Task: estimate the DFT (PBEsol) result for Ti4NbN5 (space group I4/mmm) (on the lattice of Hf4NbN5).
Answer: mean distance to the nearest neighbour 2.197 Å and mean distance from the Ti site to its 6 nearest neighbours 2.233 Å

Task: estimate the r2SCAN meta-GGA result for Pb2HgSn2Te5 (space group P4mm) (+2% biaxial strain in the (001) plane, other dimensions held).
Answer: mean distance to the nearest neighbour 3.112 Å, shortest distance from Hg to its first shell of neighbours 2.917 Å and longest distance from Hg to its first shell of neighbours 3.226 Å

Q: What does r2SCAN meta-GGA give for Au3 Cu3 Sn2 (space group Amm2, no. 38) (-4.5% strain along the [010] axis, no transverse cell relaxation)?
A: The mean distance to the nearest neighbour is 2.647 Å, the shortest distance from Sn to its first shell of neighbours is 2.716 Å and the longest distance from Sn to its first shell of neighbours is 3.202 Å.

Task: estimate the r2SCAN meta-GGA result for Ca2 Cl3 P1 Sn1 (space group P4/mmm, no. 123) (in the Ca$_2$SnPBr$_3$ lattice).
Answer: mean distance to the nearest neighbour 2.939 Å and mean distance from the Cl site to its 4 nearest neighbours 2.958 Å

Q: What does DFT (PBEsol) give for Rh₃ScC (space group Pm-3m) (using the ErRh₃C cell parameters)?
A: The mean distance to the nearest neighbour is 2.227 Å and the mean distance from the Sc site to its 12 nearest neighbours is 2.908 Å.

Task: estimate the DFT (PBE) result for Hf4Pt7Ge6 (space group Im-3m) (on the lattice of Hf4Co7Ge6).
Answer: mean distance to the nearest neighbour 2.513 Å and mean distance from the Pt site to its first shell of neighbours 2.467 Å

Task: estimate the DFT (PBE) result for CaAgAs (space group P-62m) (+1.6% biaxial strain in the (0001) plane, other dimensions held).
Answer: mean distance to the nearest neighbour 2.884 Å, shortest distance from Ag to its first shell of neighbours 2.806 Å and longest distance from Ag to its first shell of neighbours 3.411 Å

Task: estimate the DFT (PBE) result for Al1 C3 V4 (space group P6$_3$/mmc, no. 194) (in the V$_4$InC$_3$ lattice).
Answer: mean distance to the nearest neighbour 2.164 Å and mean distance from the Al site to its 12 nearest neighbours 2.915 Å

Task: estimate the DFT (PBEsol) result for a freestanding sheet of Mo1 S2 (in the MoSe$_2$ lattice).
Answer: mean distance to the nearest neighbour 2.421 Å, height between the outermost atoms 3.036 Å and mean distance from the S site to its 3 nearest neighbours 2.421 Å

Q: What does DFT (PBE) give for In2 O6 Si1 Zn1 (space group R$\bar{3}$, no. 148) (+3% biaxial (0001) strain at constant perpendicular cell length)?
A: The mean distance to the nearest neighbour is 1.948 Å, the shortest distance from In to its first shell of neighbours is 2.154 Å and the longest distance from In to its first shell of neighbours is 2.154 Å.

Q: What does r2SCAN meta-GGA give for a freestanding sheet of S1 Se3 W2?
A: The mean distance to the nearest neighbour is 2.472 Å, the height between the outermost atoms is 3.378 Å, the lattice constant a is 3.282 Å, the lattice constant b is 5.680 Å and the mean distance from the W site to its 6 nearest neighbours is 2.504 Å.

Task: estimate the DFT (PBEsol) result for a sheet of GeBr2.
Answer: mean distance to the nearest neighbour 2.797 Å, height between the outermost atoms 3.203 Å, lattice constant a 3.972 Å and mean distance from the Br site to its 3 nearest neighbours 2.797 Å